* rhombohedral ordered Ga0.4In0.4Al0.2N [No. 166], lattice parameters set to Sc2In2AlN5 values: HSE computed direct band gap 1.949 eV
* Cu2HgGeS3Te [Cm]: r²SCAN mean Cu–neighbor distance (4 nearest neighbors) 2.377 Å
* cubic ordered Sr0.25Ca0.75O [No. 221], +1% (001) biaxial strain: GGA-PBEsol lowest optical-branch frequency at the BZ center (negative for an imaginary mode) 144.6 cm^-1, direction-averaged optical dielectric constant 3.867, n_avg (long-wavelength limit, mean over directions) 1.966, extraordinary minus ordinary refractive index 0.004
* CaAuBi [P63mc]: GGA-PBEsol average DOS within approximately ±0.2 eV of the Fermi level 0.162 states/eV per atom
* tetragonal ordered Sr0.5Ca0.5F2 [No. 123]: HSE12 computed direct band gap 9.652 eV
* InGa5P3Sb3 [P3m1]: PET-MAD-S 1.6+D3(BJ) (machine-learned potential) atomic volume 24.9 A^3/atom
* CdSn2Se2Te [P3m1]: r²SCAN atomic volume 27.6 A^3/atom
* orthorhombic tantalum molybdenum arsenide (TaMoAs2) [No. 44], +1% (100) biaxial strain: PBEsol+DMFT computed E_gap 0.00 eV
* orthorhombic B1 Na1 O2 [No. 36], -1.5% strain applied along the [010] axis: GGA-PBEsol (remark: without LO-TO splitting) highest optical phonon frequency at Γ 1443 cm^-1
* rhombohedral scandium iodide (ScI3) [No. 148], -1.5% (0001) biaxial strain: HSE06+D3 atomic volume 39.1 A^3/atom
* tetragonal lanthanum magnesium oxide (La2MgO2) [No. 139]: r²SCAN (remark: doubtful) product of resistivity and electron mean free path along the c direction 28.43 10⁻¹⁶ Ω m²
* hexagonal Co-Pt-Ni compound Co4PtNi [No. 191], under 9 GPa: r²SCAN (remark: without LO-TO splitting) highest optical phonon frequency at Γ 311 cm^-1
* SiGeS2Se2 [P1]: mBEEF computed E_gap 2.56 eV
* tetragonal Ca1 Co2 Sb1 Si1 [No. 107], +2.4% (001) biaxial strain: MACE-MPA-0 (machine-learned potential) atomic volume 17.4 A^3/atom
* orthorhombic B2 Cd1 O4 [No. 66], -1.6% strain applied along the [100] axis: r²SCAN atomic volume 9.3 A^3/atom
* orthorhombic Cu2 Ge1 Te3 [No. 44]: PET-OMat-S (machine-learned potential) (remark: without LO-TO splitting) highest optical phonon frequency at Γ 208 cm^-1
* tetragonal potassium gold iodide (K3Au2I) [No. 123]: GGA-PBEsol heat of formation -0.58 eV atom⁻¹
* Ti4N3 [R-3m]: r²SCAN unit cell dimension a 2.992 Å, lattice parameter c 28.91 Å, mass per unit volume 5.190 g/cc, average distance from each atom to its closest neighbor 2.096 Å
* triclinic ordered Ba1.5Ca2.5Cd [No. 1]: HISS atomic volume 44.8 A^3/atom
* tetragonal N1 Ni2 Si2 Sr1 [No. 139]: LDA atomic volume 14.0 A^3/atom
* hexagonal V-Al compound VAl2 [No. 191]: HSE lowest optical-branch frequency at the BZ center (negative for an imaginary mode) -27.25 cm^-1
* BaGaAlS4 [P4/nbm]: GGA-PBEsol Debye temperature from elastic constants 266.2 K
* hexagonal Fe-Cu compound Fe3Cu [No. 194]: HSE net magnetic moment μ 2.30 μB/atom
* trigonal lithium hafnium nitride (LiHf2N3) [No. 164]: r²SCAN hole effective mass (harmonic mean over directions) 0.770 m0